Simulation summary

## amorphous SiO2–SrO (92 mol% SiO2, 8 mol% SrO)
HSE06 results
remark: a learned potential made the glass
calculated energy gap including band tails: 5.67 eV